Relaxed structures from a DFT study of the gas-phase protolysis TaH(CH3O)4 + H2 → TaH2(CH3O)3 + CH3OH

They can include metastable forms and fragments. Learned potentials proposed many of the starting structures.

The products' complex (4 C, 15 H, 4 O and 1 Ta atoms, singlet), relaxed in ωB97X-D3(BJ):
24
pbc="F F F"
Ta 0.459 0.047 0.249
C -2.07 -2.075 -0.394
H -3.097 -2.201 -0.771
H -2.016 -2.384 0.657
H -1.369 -2.689 -0.981
O -1.697 -0.694 -0.43
C 1.287 -1.748 -2.27
H 0.913 -2.787 -2.309
H 0.73 -1.144 -3.009
H 2.351 -1.757 -2.563
O 1.143 -1.222 -0.988
C -1.583 2.297 1.106
H -1.544 2.995 1.96
H -2.529 1.731 1.159
H -1.579 2.883 0.17
O -0.489 1.428 1.142
C 2.633 1.641 1.729
H 1.812 2.266 2.118
H 3.168 1.181 2.577
H 3.341 2.279 1.175
O 2.138 0.633 0.88
H -0.124 -1.226 1.379
H -1.756 -0.349 -1.329
H -0.121 0.895 -1.256
